{"formula": "La2SnBi", "sg": "#63", "case": "119Sn Mössbauer spectrum", "xc": "r2SCAN+rVV10", "tin isomer shift referenced to SnO2 or CaSnO3 [mm/s]": 2.00, "Mössbauer quadrupole splitting of tin [mm/s]": 1.51, "EFG Vzz (Sn) [×10²¹ V/m²]": -18.2, "(Vxx − Vyy)/Vzz at the Sn site": 0.08}
{"formula": "BaAu2ZnSn", "sg": "#119", "case": "119Sn Mössbauer spectrum", "xc": "DFT (r2SCAN)", "tin isomer shift referenced to SnO2 or CaSnO3 [mm/s]": 1.94, "Mössbauer quadrupole splitting of tin [mm/s]": 0.69, "EFG Vzz (Sn) [×10²¹ V/m²]": -8.30, "(Vxx − Vyy)/Vzz at the Sn site": 0.00}
{"formula": "Ba2SnS5", "sg": "#14", "case": "119Sn Mössbauer spectrum", "xc": "r2SCAN+rVV10", "tin isomer shift referenced to SnO2 or CaSnO3 [mm/s]": 1.35, "Mössbauer quadrupole splitting of tin [mm/s]": -0.94, "EFG Vzz (Sn) [×10²¹ V/m²]": 11.2, "(Vxx − Vyy)/Vzz at the Sn site": 0.18}
{"formula": "NiAs-type IrSn", "case": "119Sn Mössbauer spectrum", "xc": "DFT (r2SCAN)", "tin isomer shift referenced to SnO2 or CaSnO3 [mm/s]": 1.58, "Mössbauer quadrupole splitting of tin [mm/s]": -0.49, "EFG Vzz (Sn) [×10²¹ V/m²]": 5.92, "(Vxx − Vyy)/Vzz at the Sn site": 0.00}
{"formula": "Tl2USnSe4", "sg": "#10", "case": "119Sn Mössbauer spectrum", "xc": "r2SCAN+rVV10", "tin isomer shift referenced to SnO2 or CaSnO3 [mm/s]": 3.80, "Mössbauer quadrupole splitting of tin [mm/s]": -0.13, "EFG Vzz (Sn) [×10²¹ V/m²]": 1.59, "(Vxx − Vyy)/Vzz at the Sn site": 0.27}
{"formula": "TbAuSn", "sg": "#186", "case": "119Sn Mössbauer spectrum", "xc": "DFT (r2SCAN)", "tin isomer shift referenced to SnO2 or CaSnO3 [mm/s]": 1.70, "Mössbauer quadrupole splitting of tin [mm/s]": -0.72, "EFG Vzz (Sn) [×10²¹ V/m²]": 8.69, "(Vxx − Vyy)/Vzz at the Sn site": 0.00}
{"formula": "Pd8AuSn6", "sg": "#148", "case": "119Sn Mössbauer spectrum", "xc": "DFT (r2SCAN)", "tin isomer shift referenced to SnO2 or CaSnO3 [mm/s]": 1.84, "Mössbauer quadrupole splitting of tin [mm/s]": 0.35, "EFG Vzz (Sn) [×10²¹ V/m²]": -4.10, "(Vxx − Vyy)/Vzz at the Sn site": 0.33}
{"formula": "Sr2Pt2In3Sn", "sg": "#8", "case": "119Sn Mössbauer spectrum", "xc": "DFT (r2SCAN)", "tin isomer shift referenced to SnO2 or CaSnO3 [mm/s]": 1.90, "Mössbauer quadrupole splitting of tin [mm/s]": -0.96, "EFG Vzz (Sn) [×10²¹ V/m²]": 11.4, "(Vxx − Vyy)/Vzz at the Sn site": 0.28}
{"formula": "Sc8SnS4", "sg": "#87", "case": "119Sn Mössbauer spectrum", "xc": "DFT (r2SCAN)", "tin isomer shift referenced to SnO2 or CaSnO3 [mm/s]": 1.92, "Mössbauer quadrupole splitting of tin [mm/s]": -0.53, "EFG Vzz (Sn) [×10²¹ V/m²]": 6.39, "(Vxx − Vyy)/Vzz at the Sn site": 0.00}
{"formula": "HoPdSn", "sg": "#62", "case": "119Sn Mössbauer spectrum", "xc": "DFT (r2SCAN)", "tin isomer shift referenced to SnO2 or CaSnO3 [mm/s]": 1.65, "Mössbauer quadrupole splitting of tin [mm/s]": -0.98, "EFG Vzz (Sn) [×10²¹ V/m²]": 11.8, "(Vxx − Vyy)/Vzz at the Sn site": 0.01}
{"formula": "Sr2CaSnO", "sg": "#123", "case": "119Sn Mössbauer spectrum", "xc": "r2SCAN+rVV10", "tin isomer shift referenced to SnO2 or CaSnO3 [mm/s]": 1.70, "Mössbauer quadrupole splitting of tin [mm/s]": 0.54, "EFG Vzz (Sn) [×10²¹ V/m²]": -6.52, "(Vxx − Vyy)/Vzz at the Sn site": 0.00}
{"formula": "SrAg2SnSe2S2", "sg": "#5", "case": "119Sn Mössbauer spectrum", "xc": "r2SCAN+rVV10", "tin isomer shift referenced to SnO2 or CaSnO3 [mm/s]": 1.48, "Mössbauer quadrupole splitting of tin [mm/s]": -0.14, "EFG Vzz (Sn) [×10²¹ V/m²]": 1.52, "(Vxx − Vyy)/Vzz at the Sn site": 0.77}
{"formula": "La4SnTe2S", "sg": "Imma", "case": "119Sn Mössbauer spectrum", "xc": "r2SCAN+rVV10", "tin isomer shift referenced to SnO2 or CaSnO3 [mm/s]": 1.99, "Mössbauer quadrupole splitting of tin [mm/s]": 0.12, "EFG Vzz (Sn) [×10²¹ V/m²]": -1.43, "(Vxx − Vyy)/Vzz at the Sn site": 0.47}
{"formula": "Y2SnSe4", "sg": "#227", "case": "119Sn Mössbauer spectrum", "xc": "r2SCAN+rVV10", "tin isomer shift referenced to SnO2 or CaSnO3 [mm/s]": 3.82, "Mössbauer quadrupole splitting of tin [mm/s]": 0.00}
{"formula": "BaCu2SnGe", "sg": "P4/nmm", "case": "119Sn Mössbauer spectrum", "xc": "DFT (r2SCAN)", "tin isomer shift referenced to SnO2 or CaSnO3 [mm/s]": 2.08, "Mössbauer quadrupole splitting of tin [mm/s]": 1.55, "EFG Vzz (Sn) [×10²¹ V/m²]": -18.7, "(Vxx − Vyy)/Vzz at the Sn site": 0.00}
{"formula": "SrPt2AlSn", "sg": "#129", "case": "119Sn Mössbauer spectrum", "xc": "DFT (r2SCAN)", "tin isomer shift referenced to SnO2 or CaSnO3 [mm/s]": 1.70, "Mössbauer quadrupole splitting of tin [mm/s]": 0.15, "EFG Vzz (Sn) [×10²¹ V/m²]": -1.83, "(Vxx − Vyy)/Vzz at the Sn site": 0.00}